Computed values

| Formula | Space group | System | Functional | Remark | Result |
|---|---|---|---|---|---|
| Pb3Sn2S2Se3 | R3m, no. 160 | -1.5% equibiaxial strain in (11-20), other strain components zero | r2SCAN | - | mean nearest-neighbour (NN) spacing 2.950 Å; shortest Se–neighbor distance in the first coordination shell 2.972 Å; longest Se–neighbour distance in the first coordination sphere 3.069 Å |
| InAl2P2Sb | P3m1, no. 156 | at the lattice parameters of GaAl2P2Sb | PBEsol | - | mean nearest-neighbour (NN) spacing 2.415 Å; average of the 4 shortest interatomic distances from the In site 2.614 Å |
| TiHfGaAl | Pmmm | on the lattice of TiNbGaAl | r2SCAN | - | mean nearest-neighbour (NN) spacing 2.799 Å; average of the 12 shortest interatomic distances from the Hf site 2.830 Å |
| Cd2SiGePAs3 | P1, no. 1 | at the lattice parameters of Zn2SiGePAs3 | r2SCAN | - | mean nearest-neighbour (NN) spacing 2.304 Å; average of the 4 shortest interatomic distances from the Cd site 2.515 Å |
| shcherbinaite (divanadium pentoxide) | - | uniaxially strained by +4.5% along [010], zero transverse strain | r2SCAN | - | mean nearest-neighbour (NN) spacing 1.693 Å; shortest V–neighbor distance in the first coordination shell 1.573 Å; longest V–neighbour distance in the first coordination sphere 2.115 Å |
| AlB3N4 | Pm, no. 6 | uniaxially strained by -1.5% along [001], zero transverse strain | r2SCAN+rVV10 | - | mean nearest-neighbour (NN) spacing 1.536 Å; shortest N–neighbor distance in the first coordination shell 1.467 Å; longest N–neighbour distance in the first coordination sphere 1.625 Å |
| C | Fd-3m | +1.5% shear strain between [110] and [001] | r2SCAN | - | mean nearest-neighbour (NN) spacing 1.533 Å; shortest C–neighbor distance in the first coordination shell 1.533 Å; longest C–neighbour distance in the first coordination sphere 1.553 Å |
| HfZr2Pt3Sn3 | Amm2, no. 38 | at the lattice parameters of HfZr2Pt3Zn3 | r2SCAN | - | mean nearest-neighbour (NN) spacing 2.669 Å; average of the 4 shortest interatomic distances from the Sn site 2.628 Å |
| VRuFe4 | F-43m | on the lattice of TaRuFe4 | r2SCAN | doubtful | mean nearest-neighbour (NN) spacing 2.537 Å; average of the 16 shortest interatomic distances from the V site 2.846 Å |
| Ag7Pt | Fm-3m | on the lattice of Rh7Pt | r2SCAN | - | mean nearest-neighbour (NN) spacing 2.700 Å; average of the 12 shortest interatomic distances from the Ag site 2.700 Å |
| Bi3FeO | Pm-3m, no. 221 | at the lattice parameters of Bi3GaO | r2SCAN | - | mean nearest-neighbour (NN) spacing 2.689 Å; average of the 12 shortest interatomic distances from the Fe site 3.511 Å |
| CsSbBr6 | R-3 | on the lattice of CsSbCl6 | r2SCAN | - | mean nearest-neighbour (NN) spacing 2.701 Å; average distance from the Br site to its first coordination shell 2.566 Å |
| KLuO2 | P6_3/mmc, no. 194 | at the lattice parameters of KYO2 | r2SCAN | - | mean nearest-neighbour (NN) spacing 2.418 Å; average of the 6 shortest interatomic distances from the Lu site 2.286 Å |
| CsBa2TaO5 | Immm, no. 71 | at the lattice parameters of RbBa2TaO5 | r2SCAN | - | mean nearest-neighbour (NN) spacing 2.276 Å; average of the 10 shortest interatomic distances from the Cs site 3.179 Å |
| ScPt2 | I4/mmm, no. 139 | - | r2SCAN | doubtful | mean nearest-neighbour (NN) spacing 2.770 Å |
| ZrSnPtS6 | P3m1 | +0.75% shear strain between [1-100] and [0001] | r2SCAN+D3(BJ) | - | mean nearest-neighbour (NN) spacing 2.504 Å; shortest Pt–neighbor distance in the first coordination shell 2.403 Å; longest Pt–neighbour distance in the first coordination sphere 2.405 Å |